DFT results

| Compound | Space group | Method | Result |
|---|---|---|---|
| BeIBr | Ima2 | r2SCAN+rVV10 | electron mass parallel to the b-axis 0.64 m₀; electron m* (∥ a) 0.68 m₀; electron effective mass along the c axis 0.86 m₀ |
| C₁₀H₂₀N₂O₆ | P2₁/c | r2SCAN+rVV10 | electron mass parallel to the b-axis 9.2 m₀ |
| BeIn₂Se₄ | I4̄ | r2SCAN+rVV10 | m_e* in the ab plane 0.18 m₀; electron effective mass along the c axis 0.26 m₀ |
| C₂₈H₂₈Cl₂Sn₂ | P1̄ | r2SCAN+rVV10 | electron m* at 4° relative to the a axis 0.77 m₀; effective electron mass along a direction 8° from [010] 4.0 m₀; electron effective mass at 2° from c* 11 m₀ |
| Ba(OH)Cl·4H2O | P-1 | r2SCAN+rVV10 | effective mass of electrons at an angle of 17° to [101] 0.49 m₀; effective mass of electrons at an angle of 3° to [101̄] 0.51 m₀; electron mass parallel to the b-axis 0.61 m₀ |
| Sr₃Th₃UN₈ | R3̄m | r2SCAN | m_e* in the ab plane 2.1 m₀; electron effective mass along the c axis 1.9 m₀ |
| C14H14CdCl2N2O4 | P-1 | r2SCAN+rVV10 | effective electron mass along a direction 17° from [010] 2.7 m₀; effective mass of electrons at an angle of 24° to [11̄1̄] 4.9 m₀; effective mass of electrons at an angle of 28° to [111] 8.5 m₀ |
| K₂CaCdAs₂ | P4̄m2 | r2SCAN+rVV10 | m_e* in the ab plane 0.14 m₀; electron effective mass along the c axis 0.19 m₀ |
| Tl₂TeI₂Cl₄ | I4/m | r2SCAN+rVV10 | m_e* in the ab plane 1.6 m₀; electron effective mass along the c axis 0.41 m₀ |
| B-type holmium sesquioxide | - | r2SCAN | effective mass of electrons at an angle of 17° to [101̄] 0.79 m₀; electron mass parallel to the b-axis 1.2 m₀; effective mass of electrons at an angle of 10° to [101] 1.5 m₀ |
| NiV₂O₄(SeO₃)₂ | P1̄ | r2SCAN+U | effective mass of electrons at an angle of 18° to [011̄] 3.1 m₀; effective mass of electrons at an angle of 16° to [011] 5.0 m₀; electron eff. mass (6° off the (100) normal) 30 m₀ |
| Pb4SnS5 | I4/mmm | r2SCAN+rVV10 | m_e* in the ab plane 0.17 m₀; electron effective mass along the c axis 0.16 m₀ |
| MgFeScO₄ | Imma | r2SCAN+U | electron m* (∥ a) 3.9 m₀; electron mass parallel to the b-axis 4.6 m₀ |
| C₁₀H₈BrN | P2₁/c | r2SCAN+rVV10 | electron mass parallel to the b-axis 1.6 m₀; electron m* at 14° relative to the a axis 2.4 m₀; electron effective mass at 14° from c* 5.6 m₀ |
| Rb₂Er₂HfTe₆ | C2/m | r2SCAN+rVV10 | electron mass parallel to the b-axis 0.35 m₀; electron m* at 7° relative to the a axis 0.57 m₀; electron effective mass at 7° from c* 1.7 m₀ |
| LiBa₅GaN₃F₅ | Pnma | r2SCAN | electron mass parallel to the b-axis 1.2 m₀; electron m* (∥ a) 3.2 m₀; electron effective mass along the c axis 4.7 m₀ |